DFT results

Formula; Symmetry; Functional; Density of states at the Fermi level [per eV per atom]
TaNbNiRh; P4mm; DFT-r2SCAN; 0.52
Hf3Pd; Cmcm; DFT-r2SCAN; 0.91